[DFT-HSE06] ordered Mg0.25Zn0.75CN2 [#166]: hole mass (harmonic mean over directions) = 0.682 m_e, energy of mixing from MgCN2 and ZnCN2 in the R-3m structure = 0.224 meV/atom
[DFT-PBEsol] ordered ZrGe0.5Si0.5O4 [#10]: hole mass (harmonic mean over directions) = 1.762 m_e, highest zone-centre vibration of the computed cell = 841.4 cm⁻¹
[DFT-PBEsol] Ga2Se2S3 [#8] (remark: doubtful): hole mass (harmonic mean over directions) = 0.948 m_e
[DFT-PBEsol] LiMgH3 [#148] (remark: doubtful): hole mass (harmonic mean over directions) = 1.046 m_e
[DFT-PBEsol] Mg2PbSe2Te [#36]: hole mass (harmonic mean over directions) = 1.154 m_e, shear modulus (Hill average) = 7.74 GPa, Young's modulus (Hill average) = 21.69 GPa, Poisson's ratio (Hill average) = 0.401, longitudinal speed of sound in a polycrystal = 3.125 km/s, transverse speed of sound in a polycrystal = 1.268 km/s
[DFT (LDA)] Zr2Pt3Se10 [#12], freestanding sheet, 2-layer: hole mass (harmonic mean over directions) = 2.362 m_e
[r2SCAN+rVV10] Tl2HfSe3 [#11], freestanding sheet, 1L: hole mass (harmonic mean over directions) = 0.406 m_e
[DFT-PBEsol] Sr4O2TeSe [Amm2]: hole mass (harmonic mean over directions) = 0.424 m_e, highest zone-centre vibration of the computed cell = 390.9 cm⁻¹
[DFT (LDA)] ordered CdGeAs0.5P1.5 [#5]: hole mass (harmonic mean over directions) = 0.103 m_e, energy of mixing from CdGeP2 and CdGeAs2 in the I-42d structure = 2.826 meV/atom
[DFT-PBEsol] Ga4PAs2Sb [I-4]: hole mass (harmonic mean over directions) = 0.080 m_e
[optB88-vdW] ordered Hf0.25Zr0.75Cl2 [#8] (remark: doubtful): hole mass (harmonic mean over directions) = 0.675 m_e
[DFT-PBEsol] Cs2KHSe2O8 [#12] (remark: doubtful): hole mass (harmonic mean over directions) = 5.155 m_e
[rVV10] BiSBr [#11], freestanding sheet, 5-layer: hole mass (harmonic mean over directions) = 1.714 m_e
[rMS-RPBEl] KAgC2 [#131]: hole mass (harmonic mean over directions) = 2.402 m_e
[PBEsol+D3] LaBiPbSnO6 [#146]: hole mass (harmonic mean over directions) = 3.005 m_e
[DFT-PBEsol] K2BeGeCl6 [R3] (remark: doubtful): hole mass (harmonic mean over directions) = 4.352 m_e